{"formula": "aqueous SiCl3-Cl + H2O reaction (Si-Cl cleavage)", "case": "3 further explicit waters, in pure water, associative path", "xc": "r2SCAN-D4/SMD//B3LYP-D4", "remark": "this method missed its lab check", "ΔGRC relative to isolated reactants (T = 25 °C) [kJ/mol]": 26.2, "free energy of the Si–O bond-forming transition state TS1 relative to the isolated reactants at 25 °C [kJ/mol]": 49.5, "G(first intermediate, adduct) − G(separated reactants) at 25 °C [kJ/mol]": 14.4, "Gibbs free energy of the second transition state (H transfer) relative to the separated reactants at 25 °C [kJ/mol]": 14.2, "ΔG(separated reactants → adduct Int2) at 25 °C [kJ/mol]": -3.6, "Gibbs energy ΔG of the Si–Cl bond-breaking transition state TS3 at 25 °C referenced to infinitely separated reactants [kJ/mol]": -0.3}
{"formula": "polar orthorhombic (Pca21) ZrO2 with Te on 6.25% of the cation sites", "case": "stress-free, one quasi-random Zr30Te2O64 cell, uniform polarization reversal with the polar and spacer layers swapping roles", "xc": "r2SCAN+rVV10", "remark": "not checked against measurements", "ΔE(reversed − initial), same dopant site occupancy [meV per formula unit]": 0.0, "spontaneous polarization Ps (half the switched charge along c) [μC cm⁻²]": 49.5}
{"formula": "a C dangling bond (backed by three Si) near the interface of Al2O3 on 4H-SiC(0001)", "case": "1.0 Å into the 4H-SiC from interface 2, the C face, (000-1), of 4H-SiC against Al2O3, total charge 0, reaction: C-H → bare C + H in a nearby bond", "xc": "HSE06 hybrid DFT", "remark": "one path at one site in one model; the atom ends bonded to another, not bare; the bonds that change differ from those named; the products have a lower arrangement; this method missed its lab check", "ETS − EFS [eV]": 1.42, "energy of the final state relative to the initial state [eV]": 1.63}
{"formula": "GaN", "sg": "P6_3mc", "case": "wurtzite structure, in biaxial tension in (11-20), equal strains in the plane, free along its normal", "xc": "r2SCAN meta-GGA", "relative volume change at 12% biaxial strain [%]": 20.6}
{"formula": "In-Ga-Zn oxide (amorphous, 3:1:2 metal atomic ratio)", "case": "In atom (bonded to 6 O at 2.15 to 2.30 Å), defect-free, quenched sample 3", "xc": "r2SCAN with semicore states", "remark": "such values missed their lab check, which had only other elements; a learned potential made the glass", "¹¹⁵In quadrupole coupling C_Q (eQV_zz/h) [MHz]": 163}
{"formula": "the reaction Al(C2H5)(acac)* → Al(acac)* + C2H5* on Al/Co-terminated CoAl(110)", "case": "acac: acetylacetonate", "xc": "harmonic transition-state theory on rev-vdW-DF2", "remark": "this method missed its lab check on barriers", "common logarithm of the rate constant of the back reaction in s⁻¹ per site, at 300 °C and unit coverages": 8.0}
{"formula": "unsupported 12-cation-layer (001) slab cleaved from ferroelectric o-Hf0.5Zr0.5O2 (Pca21)", "case": "polar axis c, Hf and Zr in alternate planes, bare, faces named by its polarization as cut", "xc": "r2SCAN+rVV10", "remark": "not checked against measurements; the film left that phase as it relaxed, and what it became depends on the search", "surface excess energy per unit area relative to the parent crystal, averaged over both sides [J m⁻²]": 2.102, "total energy relative to the bulk m-phase (P21/c) [meV per cation]": 328.5, "vacuum-level shift on going from the negatively to the positively polarised face [eV]": 0.00}
{"formula": "2H-Se2W", "case": "P incorporated on the Se sublattice paired with Cl incorporated on the Se sublattice, 2H polytype, at the measured lattice, charge 0, atom: P with 3 W at 2.43 Å, part of the defect", "xc": "r2SCAN ΔSCF", "remark": "such values missed their lab check, which had only other elements", "P 2p core-level binding energy shift relative to substitutional P on the Se site in charge state -1 [eV]": 0.48, "initial-state P 2p binding-energy shift with respect to the P_Se defect with charge -1 [eV]": 0.47, "P 2p XPS shift due to final-state effects (referenced to phosphorus substituting for selenium in the -1 charge state) [eV]": 0.01}